Computed values

crystal, system, theory, remark, closest approach of the molecule's Ru to any surface O atom [Å], maximum Ru-C bond strain in the molecule on adsorption [%], net Bader charge of the adsorbed molecule [e]
"amorphous MoO₃ surface bearing 4.1 OH groups per square nanometer, a model of the native oxide on Mo metal", "(benzene)(1,3-cyclohexadiene)ruthenium adsorbed, in-plane cell area 1.46 nm²", r2SCAN+rVV10, one patch of a glass that a learned potential made, 2.05, 10, 1.61